Simulation summary

formula & space group & system & method & remark & result \\
\hline
B$_2$Co$_2$Nd & I4/mmm, #139 & (103)-oriented surface, Co-terminated, with NdB$_2$ beneath & r²SCAN & - & surface energy 2.08 J/m2 \\
orthorhombic MnFeO(BO$_{3}$) & Pnma, no. 62 & (110) face, a half-occupied layer of O termination above O & r2SCAN+U & - & outer atoms move out from slab middle (O) -0.16 Å \\
chalcopyrite CuGaTe2 & I-42d & interstitial Ga, in the growth that favours it most & r2SCAN+rVV10 with HSE06 band edges & - & formation energy with Fermi level in mid gap 2.14 eV \\
BaMg3(CO3)4 & R32 & La on Ba's site & HSE06 & further charges may be stable & transition level above valence band (+1/-1) 5.12 eV; transition level below conduction band (+1/-1) 1.69 eV; transition level above valence band (-1/-2) 5.96 eV; transition level below conduction band (-1/-2) 0.85 eV; transition level above valence band (-2/-3) 6.21 eV; transition level below conduction band (-2/-3) 0.61 eV \\
trigonal Ca$_{2}$VO$_{3}$ & P$\bar{3}$m1, no. 164 & (10$\bar{1}$2) face, Ca$_{2}$VO$_{3}$ termination above Ca$_{2}$VO$_{3}$, from the bulk band edges & r2SCAN+U & - & ionization energy 2.03 eV \\
cubic LiMg$_{2}$Ga & Fm$\bar{3}$m, no. 225 & single manganese impurity atom & r²SCAN & it replaces Mg & heat of solution at saturation 0.23 eV; change of volume -8.8 Å³ per solute atom; solute moment 4.0 μB \\
TiSn9O20 & C2/m & N on O's site, site 4i at 0.06 0 0.25, in the growth that favours it most & r2SCAN with HSE06 band edges & further charges may be stable & formation energy with Fermi level at valence band top (charge 0) 2.83 eV; formation energy with Fermi level at valence band top (charge -1) 4.99 eV \\
Sr3In2Bi4 & C2/c & Sr migration by the vacancy mechanism, path: the easiest that leads in all three directions & r2SCAN+rVV10 on a learned potential's paths & - & migration barrier in all three directions 1.33 eV \\
monoclinic DyMoO$_{4}$Cl & C2/m, no. 12 & Cl-site vacancy & HSE06 & further charges may be stable; 4f levels left out & transition level above valence band (+1/0) 3.17 eV; transition level below conduction band (+1/0) 0.63 eV \\
hexagonal AgCuGa$_{2}$O$_{4}$ & P$\bar{6}$m2, no. 187 & (11$\bar{2}$0) face, AgCuGa$_{2}$O$_{4}$ termination above AgCuGa$_{2}$O$_{4}$ & r²SCAN & - & outer atoms move out from slab middle (Ga) -0.20 Å; outer atoms move out from slab middle (Cu) -0.10 Å; outer atoms move out from slab middle (O) 0.05 Å; outer atoms move out from slab middle (Ag) 0.01 Å \\
ZrSiO4 & I41/amd & N on O's site next to N on O's site & HSE06 & the host may rearrange around N_O–N_O(+3) & binding energy (positive if they attract) (N_O(+1) + N_O(+2) → N_O–N_O(+3)) 3.63 eV \\
hexagonal AgAuIn$_{2}$O$_{4}$ & P$\bar{6}$m2, no. 187 & H in an interstitial position & HSE06 & - & transition level above valence band (+1/0) 0.66 eV; transition level below conduction band (+1/0) 0.07 eV \\